Calculated properties

PBE predicts that the sodium barium arsenide NaBaAs (P6_3/mmc, #194) has a mean atomic volume of 30.8 Å³ per atom.
r2SCAN+U predicts that the zinc nickel cobalt oxide ZnNi2Co2O5 (Immm, #71) has a calculated E_g^dir of 2.60 eV.
r²SCAN predicts that intermetallic Yb3Ag4 (Immm, #71) has a calculated energy gap of 0.00 eV.
r2SCAN+rVV10 predicts that PtPoO4 (P2_1/c, #14) has a crystal density of 10.93 g/cc, a decomposition energy (negative if stable) of 26 meV atom⁻¹ and a cohesive energy E_c of 4.22 eV/atom.
HSE06 gives the indium aluminum nitride InAlN2 (Pna2_1, #33) a calculated energy gap of 2.78 eV. In the lab, Al0.5In0.5N (alloy, wurtzite, P63mc) shows an optical gap of 2.56 eV (film, sputtered on sapphire, degenerate n-type 10^20-10^21 cm-3, Burstein-Moss shifted).
r²SCAN gives the barium copper manganese oxide BaCuMnO3 (C2/c, #15) a largest site-resolved magnetic moment of 3.13 μ_B, a volume magnetization μ_0M of 0.00 T and a min(E_non-FM) − E_FM of -17 meV per magnetic atom.
r²SCAN gives the rubidium lithium antimonide RbLi2Sb (Fm-3m, #225) a calculated E_g^dir of 1.98 eV.
r2SCAN+rVV10 predicts that RbLaHf2O6 (P4/mmm) has a crystal density of 8.10 g/cc and a cohesive energy E_c of 7.15 eV/atom.
r²SCAN predicts that RuO(PO4) (P4/n, #85) has a formation enthalpy of -1.64 eV/atom.
PBE predicts that BeSO4 (C222_1, #20) has a crystal density of 2.40 g/cc, a decomposition energy (negative if stable) of 10 meV atom⁻¹ and a cohesive energy E_c of 5.02 eV/atom. Experiment gives BeSO4 (I-4) a density of 2.44 g/cm³ (298 K).
r²SCAN gives Y3Pt4Si4 (Immm) a mean atomic volume of 17.7 Å³ per atom.
r²SCAN predicts that LiZnSbO4 (C2/m, #12) has a mean atomic volume of 10.6 Å³ per atom.
r2SCAN+U gives K2CrBr4F (P4/mmm, #123) a calculated energy gap of 2.34 eV.
r²SCAN gives the thorium osmium silicide ThOs3Si2 (P6/mmm, #191) a crystal density of 14.29 g/cc, a decomposition energy (negative if stable) of 152 meV atom⁻¹, a cohesive energy E_c of 7.14 eV/atom and a D(E_F) of 0.79 per eV per atom.
r²SCAN gives the thallium manganese telluride TlMnTe2 (P6_3/mmc, #194) a mean atomic volume of 29.2 Å³ per atom.
r2SCANh gives K3Mg4Se4Br3 (Amm2, #38) a calculated E_g^dir of 4.03 eV and a crystal density of 3.05 g/cc.
PBE gives Zn2AlSi2N5 (P2_1, #4) a shear modulus μ of 116 GPa and a modulus of elasticity in tension of 289 GPa.
r2SCAN+U gives the strontium yttrium iron oxide SrYFeO4 (P4/nmm, #129) a formation enthalpy of -2.91 eV/atom.
r²SCAN predicts that the scandium manganese nickel silicide ScMn2Ni4Si2 (I4/mmm, #139) has a total magnetic moment per atom of 0.00 μB/atom.
HSE06 predicts that the magnesium tantalum nitride Mg2TaN3 (Cmc2_1, #36) has a calculated E_g^dir of 4.38 eV, a crystal density of 5.71 g/cc and a decomposition energy (negative if stable) of 60 meV atom⁻¹.
r2SCAN+rVV10 gives ReTeS (F-43m, #216) a crystal density of 8.98 g/cc and a cohesive energy E_c of 4.97 eV/atom.
r²SCAN gives the zirconium antimonide Zr5Sb4 (P6_3/mcm, #193) a crystal density of 7.82 g/cc, a cohesive energy E_c of 5.07 eV/atom and a D(E_F) of 0.70 per eV per atom.
r²SCAN gives RbWSbO6 (Ima2, #46) a mean atomic volume of 15.2 Å³ per atom.
HSE06 gives the magnesium zinc sulfide MgZnS2 (P-4m2, #115) a formation enthalpy of -1.26 eV/atom.